Compound  Symmetry  System  Method  Remark  Result
complexation equilibrium [Fe(NO3)(H2O)5]²⁺ + NO3⁻ ⇌ [Fe(NO3)2(H2O)4]⁺ + H2O in water  -  ligand, in any protonation state: nitrate  r²SCAN-D4/SMD//B3LYP-D4 with 12 explicit outer waters  the same calculation in ωB97M-V/SMD missed its lab check; the method's mean absolute error on like measurements is 1.9 log units  log10 of the complex formation constant at 25 °C -3.1
bare W(110)  -  reaction HfCp(NMe2)3 → C11H22HfN3* + H* (by C-H scission; HfCp(NMe2)3 = (cyclopentadienyl)tris(dimethylamido)hafnium) at a full inhibitor layer of 1-hexyne (bound by BuCCH → C6H9* + ½ H2; 5.4 per nm²), less one molecule per cell,, 1.48 nm² cell, gas at 10 Pa  transition-state theory on rev-vdW-DF2//r²SCAN+rVV10  not checked against measurements; a product has no bond to the surface, and might desorb; an unconfirmed saddle; with estimated vibrations  log10 of the net rate per site in s⁻¹ at 150 °C, ignoring competing reactions -31.6; log10 of the net rate per site in s⁻¹ at 250 °C, ignoring competing reactions -27.0; log10 of the net rate per site in s⁻¹ at 350 °C, ignoring competing reactions -23.7
diamond cubic Si  Fd-3m  B on Si's site next to interstitial Cr, charge +1, spin 2, about Cs symmetry, nucleus: Si with 4 Si at 2.35 to 2.46 Å and 1 Cr at 2.47 Å, 2.47 Å from the atom with the most spin, mean of 2 alike  hybrid DFT (HSE06)  the isotropic part lacks core polarization  ²⁹Si Fermi contact term 9.06 MHz; ²⁹Si anisotropic HFCC A_aniso (A∥ = A_iso + 2A_aniso) -1.71 MHz
polar orthorhombic (Pca21) ZrO2 with B on 12.5% of the cation sites and compensating vacancies on 3.12% of the O sites  -  stress-free, one quasi-random Zr28B4O62 cell  r²SCAN+rVV10  the polar phase is strongly distorted  CN_eff(B) 3.0; mean bond length at B sites 1.383 angstrom; CN_eff(Zr) 6.5; mean bond length at Zr sites 2.137 angstrom; CN_eff(O) 2.8; mean bond length at O sites 1.984 angstrom
YPd2Al  P63/mmc  r2SCAN-relaxed structure  r²SCAN + spin-orbit coupling  -  ρ₀λ product along a (constant mean free path approximation) 10.6 ×10⁻¹⁶ Ω m²; ρλ along the c axis at constant λ 15.4 ×10⁻¹⁶ Ω m²; resistivity scaling figure of merit ρλ (constant-λ approximation, from orientation-averaged σ) 11.8 ×10⁻¹⁶ Ω m²
the reaction Mo((CH3)3CN)2(C2H5)Cl* → Mo((CH3)3CN)2Cl* + C2H5* on Mo(110)  -  -  harmonic transition-state theory on r²SCAN+rVV10//rev-vdW-DF2  the same calculation in rev-vdW-DF2 missed its lab check on barriers; a bond is so stretched that an adsorbate may be little more than its pieces; an earlier saddle may be higher  log10 of the forward rate constant in s⁻¹ at 200 °C 11.2; log10 of the forward rate constant in s⁻¹ at 300 °C 11.4; log10 of the forward rate constant in s⁻¹ at 400 °C 11.6
diamond-structure Ge (Fd-3m) in which Bi replaces 1.85% of the atoms (N_Bi = 8.1×10²⁰ cm⁻³)  -  periodic array of neutral dopants, at the undoped r2SCAN lattice, conduction band edge taken at L  DFT (r2SCAN)  the same calculation in HSE06 missed its lab check  SOC-induced change in the optical effective mass (undoped host, rigid-band approximation, same electron concentration) 0.0 %
H_i near the SiO2/Si-strained Si0.75Ge0.25(001) interface  -  in Si0.75Ge0.25, 0.9 Å from interface 2, bonds to 2 Si in charge state +1, to 1 Si in charge state -1  hybrid DFT (HSE06)  one site in one model; this method missed its lab check  isotropic 29Si hyperfine parameter at the most spin-polarized atom in charge state 0 -121.9 MHz
amorphous Al2O3 surface with OH at an areal density of 7.2 nm⁻²  -  O atom (bonded to S, and to Al of the surface) of intact adsorbed MeSO3H, surface coverage 0.90 nm⁻²  PBEsol ΔSCF on r²SCAN+rVV10 geometries  its lab check passed, but had no case like this; one small patch, and a learned potential made the glass; the surface is metastable, as it has a lower form; at best metastable, as a reacted form is lower  O 1s XPS binding energy referred to the vacuum level of the surface before adsorption and calibrated to a single measured peak 538.11 eV; O 1s BE shift from the substrate signal 2.06 eV
Cu_i in amorphous SiO2  -  mean over the most stable site of each cell  DFT (r2SCAN)  not checked against measurements; a learned potential made the glass  trap level Et − Ev (2+/1+) 0.27 eV; trap level Et − Ev (1+/1-) 4.30 eV
a-SiO2 slab with 4.1 surface OH per nm²  -  reaction [C2H3O2]* + Hf(NEtMe)4 → NEtMe* + [C2H3O2]Hf(NEtMe)3 (Hf(NEtMe)4 = tetrakis(ethylmethylamido)hafnium) at a full inhibitor layer of acetic acid (bound by AcOH + OH* → C2H3O2* + H2O; 3.4 per nm²), A = 1.45 nm² per cell  r²SCAN+rVV10  an unconfirmed saddle; one patch of a glass that a learned potential made; the slab has a lower form  Bader net atomic charge of the reacting Si at the saddle point 3.27 e; Bader net atomic charge of the reacting O at the saddle point -1.34 e; Bader net atomic charge of the reacting Hf at the saddle point 2.46 e; Bader net atomic charge of the reacting N at the saddle point -1.48 e
the reaction cyclo[C(CH2CH3)(O)CHCHCHCH]* → (EtCp)* + O* on Rh(211)  -  -  RPBE//rev-vdW-DF2  -  activation energy from the adsorbed reactant 0.66 eV